Computed values

Crystal	Case	Theory	Remark	Result
polar orthorhombic (Pca21) HfO2 with Al on 6.25% of the cation sites and compensating vacancies on 1.56% of the O sites, with the dopants filling adjacent cation planes in turn, normal to the polar phase's c axis	stress-free, Hf30Al2O63 cell, single domain, axis 1 the long one and 3 along the polarization as counted from fluorite	GGA-PBEsol	not checked against measurements	piezoelectric stress coefficient e<sub>33</sub> -1.31 C/m2; piezoelectric stress coefficient e<sub>31</sub> -1.83 C/m2; piezoelectric stress coefficient e<sub>32</sub> -1.33 C/m2; piezoelectric stress coefficient e<sub>15</sub> -0.28 C/m2; piezoelectric stress coefficient e<sub>24</sub> 0.64 C/m2
polar orthorhombic (Pca21) Hf0.5Zr0.5O2 with Ti on 18.8% of the cation sites	stress-free, one quasi-random Hf13Zr13Ti6O64 cell	r²SCAN	-	mean static relative permittivity at constant strain 31.4; ε<sub>11</sub>^S (static, a = long axis) 23.9; constant-strain static dielectric constant, b-axis component 35.1; static dielectric constant parallel to the polarization axis c at constant strain 35.3
MoOI on the (111) surface of molybdenum	-	RPBE//rev-vdW-DF2	the same calculation in rev-vdW-DF2 missed its lab check	energy of adsorption (negative = exothermic) -5.90 eV; E<sub>f</sub> (vs. Mo(s), HI(g), H<sub>2</sub>O(g), H<sub>2</sub>(g)) -3.19 eV
Ni diffusion along the Σ5 (001) twist grain boundary in fcc Cu	-	GGA-PBEsol	the same calculation in r2SCAN missed its lab check; may depend on the cell's width	segregation energy from the energetically most favorable site in bulk copper (negative if exothermic) 0.02 eV
F_i defect in amorphous In-Ga-Zn oxide, cation ratio In:Ga:Zn = 1:3:2	mean over sites, E<sub>F</sub> = E<sub>CBM</sub>, vs. ½F<sub>2</sub>	DD-PBE0	a learned potential made the glass; not checked against measurements	E<sub>f</sub> (q = -1) -3.95 eV
gas-phase dissociative electron attachment e⁻ + i-C3F7OCH3 → CH3OC(CF3)2 + F⁻	parent molecule: heptafluoroisopropyl methyl ether	ωB97M-V//ωB97X-D3(BJ)	not checked against measurements	thermochemical onset at 0 K 1.39 eV
gas-phase reaction Al(CH3CH(CH2)CH3)2Cl → Al(CH3CH(CH2)CH3)(CH3CHCH2)Cl + CH3	-	ωB97M-V//PBE0-D3(BJ) in PySCF	not checked against measurements	molar enthalpy of reaction at 298 K 326.4 kJ mol⁻¹
gaseous BMe2(OiPr)⁺	doublet, cation of: isopropoxydimethylborane	ωB97X-D3(BJ)	-	stockholder (Hirshfeld) charge on B 0.32 e; least positive Hirshfeld charge on one methyl ligand 0.17 e; most positive Hirshfeld ligand charge q(CH3) 0.27 e; net charge on the O-i-Pr group from Hirshfeld population analysis 0.24 e; Hirshfeld spin population on the B atom 0.14; Hirshfeld spin population per methyl ligand (minimum value) 0.21